First-principles data

formula, system, functional, quadrupole coupling eQVzz/h of ²⁵Mg [MHz], net spin on the atom (in its Voronoi cell) [electrons]
magnesium oxide, "complex formed by substitutional Al on the Mg site and substitutional B on the Mg site (AlMg–BMg), charge +1, spin 1/2, about Cs symmetry, nucleus: Mg with 6 O at 2.04 to 2.12 Å and 1 B at 2.53 Å, 2.53 Å from the atom with the most spin", r²SCAN on HSE06 geometries, -1.44, 0.006